DFT results

Crystal	Case	Method	Remark	Result
a-In–Ga–Zn–O with cation ratio In:Ga:Zn = 3:2:1	O atom (neighbours In at 2.07 Å (which has 6 O), In at 2.16 Å (6 O), In at 2.18 Å (6 O); 2.43 Å from the defect) at an O vacancy holding one H (charge -1; as H on metal; the missing O was bonded to 2 In and 1 Ga; nearest metals Ga at 1.7 Å, In at 1.8 Å, In at 2.2 Å, Ga at 3.1 Å and Ga at 3.4 Å)	r²SCAN ΔSCF	not checked against measurements; a learned potential made the glass; it may ionize in a larger cell; metals trap two of the electrons, and in HSE06 such forms are almost never as stable as charge +1; without the cell's charged background, about 0.2 eV higher per unit of positive charge	O 1s XPS binding energy shift vs. the mean over O atoms in the defect-free film -0.89 eV
nitrided SiO2 film on the polar 4H-SiC surfaces	O atom (bonded to 3 Si at 1.75 to 1.76 Å; 4.2 Å from the defect's centre; 3.1 Å into the amorphous SiO2 from the interface at the Si face (0001) of 4H-SiC) at an O vacancy (charge +1; spin moment 1 μB; 5.4 Å into the amorphous SiO2 from the interface at the C face (000-1) of 4H-SiC) in a stack	r²SCAN ΔSCF on HSE06 geometries	atoms' shifts narrowly missed their lab check; one small model of the interface; the mean of any spin-split line; the carrier is trapped on other atoms nearby; not converged with the cell's size	defect-induced shift in the O 1s binding energy of the same atom 2.65 eV
amorphous InGa3Zn2O8 capped with amorphous HfO2	O atom (bonded to 2 Ga at 1.81 to 1.88 Å and 1 Zn at 1.93 Å; 3.2 Å from the defect's centre; 5.6 Å into the amorphous InGa3Zn2O8 from the other interface) at an O vacancy with added N (charge -1; 6.2 Å into the amorphous InGa3Zn2O8 from the interface) in a stack	HSE06 ΔSCF	atoms' shifts narrowly missed their lab check; one small model of the interface; includes a wider rearrangement of the stack	O 1s binding energy shift relative to the average inside the defect-free amorphous InGa3Zn2O8 -0.39 eV
amorphous Ga-Zn oxide (Ga:Zn = 1:1)	O atom (neighbours Ga at 1.92 Å (which has 4 O), Zn at 2.00 Å (4 O), Zn at 2.01 Å (4 O), Zn at 2.15 Å (4 O); 3.04 Å from the defect) at an O vacancy (charge 0; the missing O was bonded to 2 Ga and 1 Zn; nearest metals Ga at 1.7 Å, Zn at 1.9 Å, Ga at 2.9 Å, Ga at 3.0 Å and Ga at 3.6 Å)	r²SCAN ΔSCF	not checked against measurements; a learned potential made the glass; includes a lasting rearrangement of the glass	O 1s XPS binding energy shift vs. the mean over O atoms in the defect-free film 0.34 eV